{"formula": "NiCuAl", "sg": "I4mm", "case": "(110) surface, 10.3 Å film", "xc": "r2SCAN meta-GGA", "density of states within about 0.2 eV of the Fermi level [states/eV per atom]": 0.485}
{"formula": "PdPtGeSi", "sg": "#11", "case": "(001) slab, 18.2 Å thick film", "xc": "RPBE", "remark": "doubtful: it includes the strain energy of another functional's geometry", "surface energy [J/m2]": 0.8}
{"formula": "ordered AlAs0.5P0.5", "sg": "#11", "xc": "DFT (PBE)", "Vickers hardness (empirical estimate) [GPa]": 5.871, "longitudinal speed of sound in a polycrystal [km/s]": 6.404, "transverse speed of sound in a polycrystal [km/s]": 3.668, "elastic Debye temperature [K]": 426.9}
{"formula": "strontium hydride bromide (SrHBr)", "sg": "#129", "case": "neutral vacant H site, 24-atom supercell, referenced to the pure elements", "xc": "r2SCAN meta-GGA", "defect formation energy [eV]": 1.4}
{"formula": "AgBaO2", "case": "(001)-cut slab, thickness: approx. 9 Å, indexing: ordered cell", "xc": "PBE+D3(BJ)", "electron affinity [eV]": 3.3}
{"formula": "MoTe4Br", "sg": "#2", "case": "two-dimensional structure, 2-layer-thick film", "xc": "DFT (PBE)", "theoretical smallest direct gap [eV]": 0.970}
{"formula": "Ta3GeSi5", "sg": "C2", "xc": "DFT (PBE)", "shortest distance between two atoms [Å]": 2.550}
{"formula": "ordered Sn0.25Ge0.75", "sg": "#115", "case": "neutral vacant Sn site, 32-atom host supercell", "xc": "DFT (PBE)", "density of states within about 0.4 eV of the Fermi level [states/eV per atom]": 0.250}
{"formula": "ordered Hg0.4Zn0.6S", "sg": "#160", "xc": "PET-OMat-S (machine-learned potential)", "lowest optical phonon at the zone centre (negative if imaginary) [cm⁻¹]": 21.84}
{"formula": "α-platinic oxide", "sg": "#164", "case": "two-dimensional structure, 2-layer-thick film", "xc": "rev-vdW-DF2", "ionization energy [eV]": 7.2}
{"formula": "rhenium ditelluride (ReTe2)", "sg": "#205", "case": "(001) slab, 9.8 Å thick film", "xc": "DFT (PBE)", "work function [eV]": 4.6}
{"formula": "Ga2PSb", "sg": "P3m1", "case": "(11-20) surface, 6.1 Å film", "xc": "DFT (PBE)", "theoretical band gap [eV]": 0.4}
{"formula": "CaC2-type lutetium dicarbide", "sg": "#139", "case": "(100) slab, 7.0 Å thick film", "xc": "r2SCAN meta-GGA", "work function [eV]": 3.4}
{"formula": "ordered Ta0.5Nb0.5Tc", "sg": "#225", "case": "(110) slab, 4.5 Å thick film", "xc": "LDA (VWN)", "theoretical band gap [eV]": 0.0}
{"formula": "WTiN", "sg": "#156", "xc": "r2SCAN meta-GGA", "density of states within about 0.4 eV of the Fermi level [states/eV per atom]": 0.421}
{"formula": "In2SeS", "sg": "P63mc", "case": "sheet, 3 layers", "xc": "r2SCAN+D3(BJ)", "theoretical smallest direct gap [eV]": 1.360}
{"formula": "SiGe", "sg": "P3m1", "xc": "DFT (PBE)", "lattice constant a [Å]": 3.968, "lattice constant c [Å]": 9.720, "density [g/cm³]": 3.786, "mean distance to the nearest neighbour [Å]": 2.420, "shortest distance between two atoms other than H [Å]": 2.409}
{"formula": "MgGdGa", "sg": "P-62m", "case": "(10-10) surface, 6.3 Å film", "xc": "r2SCAN meta-GGA", "largest spin moment on one atom [μB]": 7.295}
{"formula": "rh-diindium trioxide", "case": "(0001) slab, 7.4 Å thick film", "xc": "DFT (PBE)", "surface energy [J/m2]": 1.0}
{"formula": "elemental gallium (Ga)", "sg": "#64", "case": "(010) slab, 11.7 Å thick film", "xc": "r2SCAN meta-GGA", "work function [eV]": 4.6, "measured": "Ga (Cmce): work function 4 eV"}
{"formula": "IrCoAl2", "sg": "Fm-3m", "case": "(110) surface, 8.3 Å film", "xc": "r2SCAN meta-GGA", "surface energy [J/m2]": 2.2}
{"formula": "TaRuCoAl", "sg": "P4mm", "case": "(110) surface, 6.6 Å film", "xc": "DFT (PBE)", "remark": "doubtful", "density of states within about 0.2 eV of the Fermi level [states/eV per atom]": 0.522}
{"formula": "ordered Ni2Ge0.5Si0.5", "case": "(010)-cut slab, slab thickness of about 10 Å, indexed in the ordered cell, Ge atoms nearest the surface replaced with Ti", "xc": "DFT (PBEsol)", "theoretical band gap [eV]": 0.0}
{"formula": "zinc-blende cadmium(II) telluride", "case": "(110) slab, 6.9 Å thick film", "xc": "HSE06@PBE", "electron affinity [eV]": 3.4, "measured": "CdTe (zinc blende, F-43m): electron affinity 4.28 eV (300 K)"}